Compound	Space group	Case	Method	Remark	Calculated E<sub>g</sub> [eV]	experiment
SnSi2Ge3	Cmc21	-	WC	-	0.00	-
Ca3 Mn1 Ni1 O6	R-3c, rhombohedral	-	r2SCAN0	not the ground state	5.09	-
Cu1 In3 Sr1(1 0 0)	I4mm, tetragonal	slab thickness = 6.7 Å	HSE06 hybrid DFT	-	0.00	-
TiTa4Nb5	P4/mmm	(101) surface, 9.6 Å film	MGGAC	-	0.00	-
Co1 Ge1 Ni1	P-62m, hexagonal	-	DFT-LDA	-	0.00	-
Ga3 Mg2 Pd1	P6<sub>3</sub>/mmc, hexagonal	-	HSE06 hybrid DFT	-	0.00	-
Ni1 Zn13	C2/m, monoclinic	-	HSE06 hybrid DFT	-	0.00	-
P1 V3	I-4, tetragonal	-	HSE12s	-	0.00	-
Hf1 Se2 Te4 Zr2	Cm, monoclinic	-	r2SCAN meta-GGA	-	0.00	-
Ge1 Ni1 Zr1(0 0 1)	Pnma, orthorhombic	slab thickness = 3.6 Å	HSE06 hybrid DFT	-	0.00	-
Bi2 Ni1 Pt1	P-3m1, trigonal	-	HSE06 hybrid DFT	-	0.00	-
B8 BaO(10-10)	-	slab thickness = 16.2 Å	DFT-LDA	-	1.16	bulk BaO (rocksalt, Fm-3m): band gap 4.0 eV
Hf1 Pt2 S6	R-3, rhombohedral	nanosheet, 1-layer-thick film	vdW-DF3-opt1	-	1.49	-
Hg1 K2 Te2(1 1 0)	C2/m, monoclinic	slab thickness = 14.6 Å	HSE06 hybrid DFT	-	2.45	-
Ba3 Mn1 N3(0001)	P6<sub>3</sub>/m, hexagonal	slab thickness = 5.4 Å	r2SCAN+SOC	-	0.00	-
As2 Ga3 Sb1(10-10)	P31m, trigonal	slab thickness = 18.5 Å	HISS	-	1.38	-